* individual Cu adatom on Rh(111) in the presence of 0.25 ML of coadsorbed C: RPBE (remark: not checked against measurements; the added element's arrangement is assumed) surface migration energy by the hopping mechanism, easiest direction 0.334 eV
* a single Si adatom on bare AlN(10-10): r²SCAN+rVV10 (remark: this method missed its lab check on barriers) surface migration energy by the hopping mechanism, easiest direction 0.086 eV, hopping diffusion barrier E$_{hop}$ along the next-easiest direction after the easiest 1.965 eV
* a single Ru adatom on Pt(111): RPBE (remark: the same calculation in r2SCAN+rVV10 missed its lab check on barriers) surface migration energy by the hopping mechanism, easiest direction 0.246 eV
* single Zn adatom on Si(111), with one CH3 on each top Si atom: rev-vdW-DF2 (remark: the same calculation in r2SCAN+rVV10 missed its lab check on barriers) surface migration energy by the hopping mechanism, easiest direction 0.004 eV
* a single Mo adatom on Ru(0001) with W in a quarter of its top layer: RPBE (remark: not checked against measurements; the added element's arrangement is assumed) surface migration energy by the hopping mechanism, easiest direction 0.828 eV
* single Mo adatom on the Ta(110) surface whose outermost layer is one-quarter Cr: PBEsol (remark: not checked against measurements; the added element's arrangement is assumed) surface migration energy by the hopping mechanism, easiest direction 1.704 eV, energy barrier for the exchange mechanism with a surface atom 0.644 eV
* Si/Co(0001) (single adatom): r²SCAN+rVV10 (remark: this method missed its lab check on barriers) surface migration energy by the hopping mechanism, easiest direction 0.100 eV
* isolated Ga adatom on the bare GaN(10$\bar{1}$0) surface: rev-vdW-DF2 (remark: the same calculation in r2SCAN+rVV10 missed its lab check on barriers) surface migration energy by the hopping mechanism, easiest direction 0.276 eV, hopping diffusion barrier E$_{hop}$ along the next-easiest direction after the easiest 0.998 eV
* isolated Mo adatom on one pseudomorphic Mo layer grown on W(110): PBEsol (remark: not checked against measurements; the added element's arrangement is assumed) surface migration energy by the hopping mechanism, easiest direction 0.633 eV
* Mo monomer on a monolayer of Co strained pseudomorphically to Cu(111): PBEsol (remark: not checked against measurements; the added element's arrangement is assumed) surface migration energy by the hopping mechanism, easiest direction 0.362 eV
* isolated Ir adatom on Ir(111) carrying one N atom per four surface atoms: PBEsol (remark: not checked against measurements; the added element's arrangement is assumed) surface migration energy by the hopping mechanism, easiest direction 0.869 eV
* isolated Pt atom on a single MoS$_2$ layer: rev-vdW-DF2 (remark: the same calculation in r2SCAN+rVV10 missed its lab check on barriers) surface migration energy by the hopping mechanism, easiest direction 0.589 eV
* isolated Sb adatom on the bare TiN(100) surface: r²SCAN+rVV10 (remark: this method missed its lab check on barriers; the program warned about an electronic state) surface migration energy by the hopping mechanism, easiest direction 0.818 eV
* isolated Mo adatom on the bare InP(110) surface: HSE06//r²SCAN+rVV10 (remark: the same calculation in r2SCAN+rVV10 missed its lab check on barriers; the adatom is metastable, as it's lower once it enters or rearranges the surface; it may sink or react before it hops; it lies within the top layers, so is no ordinary adatom; functionals disagree on its spin) surface migration energy by the hopping mechanism, easiest direction 0.382 eV, hopping diffusion barrier E$_{hop}$ along the next-easiest direction after the easiest 1.054 eV
* lone O atom on otherwise adsorbate-free θ-TaN(0001) with Ta as the outermost layer: rev-vdW-DF2 (remark: the same calculation in r2SCAN+rVV10 missed its lab check on barriers) surface migration energy by the hopping mechanism, easiest direction 0.946 eV
* a single Cu adatom on one layer of pseudomorphic Pd on Mo(110): r²SCAN+rVV10 (remark: not checked against measurements; the added element's arrangement is assumed) surface migration energy by the hopping mechanism, easiest direction 0.319 eV
* isolated N adatom on the bare ZrN(100) surface: RPBE (remark: the same calculation in r2SCAN+rVV10 missed its lab check on barriers; the program warned about an electronic state) surface migration energy by the hopping mechanism, easiest direction 0.581 eV
* lone Cu adatom on 1.5% biaxially compressed Ti(0001): RPBE (remark: not checked against measurements) surface migration energy by the hopping mechanism, easiest direction 0.015 eV
* Mn/Ag(111) (single adatom): r²SCAN+rVV10 (remark: this method missed its lab check on barriers) surface migration energy by the hopping mechanism, easiest direction 0.048 eV
* one Ag adatom on a bare (010)-oriented NiSi surface (Pnma cell with its shortest axis along b): r²SCAN+rVV10 (remark: this method missed its lab check on barriers; the thin slab distorts; the surface is metastable, as it has a lower form) surface migration energy by the hopping mechanism, easiest direction 0.267 eV, hopping diffusion barrier E$_{hop}$ along the next-easiest direction after the easiest 0.757 eV
* a single Mo adatom on graphene: PBEsol (remark: the same calculation in r2SCAN+rVV10 missed its lab check on barriers; assumes that the spin changes freely along the path; functionals disagree on its spin) surface migration energy by the hopping mechanism, easiest direction 0.430 eV